- H loss from cyclo[CCH2CH2CHCCHCH2CH]* to the surface, giving cyclo[CCHCH2CHCCHCH2CH]* + H*, on Pt(111): rev-vdW-DF2 (remark: not checked against measurements) surface reaction energy ΔE, each adsorbate in its own cell -0.07 eV
- elementary step NiCl2(ads) + H(ads) → NiCl(ads) + HCl(ads) on the Al-terminated (10-11) surface of Ni2Al3: rev-vdW-DF2 (remark: the saddle is only one stage's, and another may be higher; DFT didn't follow the whole path) nickel-chlorine distance in the activated complex (bond being broken) 3.34 Å, Cl-H bond length in the transition state (forming bond) 1.30 Å, TS imaginary mode frequency with a frozen slab (absolute value) 31 cm-1, Bader charge on the adsorbate in the transition state (net) -2.24 e, E_ZPE(TS) − E_ZPE(IS) 0.01 eV